Computed values

## CS2 in Pbcn
LDA results
formation energy: 0.3 eV/atom

## Sn3PtSr in No. 107
LDA results
remark: doubtful: it includes the strain energy of another functional's geometry
formation energy: -0.6 eV/atom

## Au3PdMn2 in No. 65
PBEsol results
formation energy: -0.1 eV/atom

## Re6V5Si in No. 65
BEEF-vdW results
remark: doubtful: it includes the strain energy of another functional's geometry
formation energy: -0.3 eV/atom

## Sb2S2Se in No. 71
r2SCAN results
formation energy: -0.2 eV/atom

## CrAgKO4 in No. 82
r2SCAN results
remark: doubtful: it relaxed to a cell whose proportions differ from the given one's by over 8%
formation energy: -1.6 eV/atom

## La2Ru3CoAl4 in P-4m2
PET-OMat-S (machine-learned potential) results
formation energy: -0.4 eV/atom

## Ba3Si2Ge2 in No. 71
r2SCAN results
formation energy: -0.6 eV/atom

## Al4Ga2Sb5P in No. 156
LDA results
formation energy: -0.2 eV/atom

## IrTeBr in No. 160
HSE06 results
remark: doubtful: it includes the strain energy of another functional's geometry
formation energy: -0.4 eV/atom

## AlPd3PtNi3 in No. 15
HSE06 results
remark: doubtful: it includes the strain energy of another functional's geometry
formation energy: -0.4 eV/atom

## Bi2Mn2Ra in No. 139
HSE06 results
remark: not the ground state; doubtful: it includes the strain energy of another functional's geometry
formation energy: -0.4 eV/atom